Simulation summary

1. gaseous [BCl2I]2: PBE0-D3(BJ) R(B-Cl), central atom-ligand 1.734 Å, R(B-I), central atom-ligand 2.121 Å, intrinsic atomic orbital charge on the central B -0.02 e, q(B) of the central atom from Bader analysis 1.62 e, M···M distance (M = central atom) 4.124 Å